Calculated properties

With DFT-PBE, we obtain for MoCrI6 (space group Fdd2) a ΔHf of -0.31 eV per atom.
Calculations on BaSrSiO4 (space group Cmc21) with DFT-r2SCAN yield a volume per atom of 15.5 Å³/atom.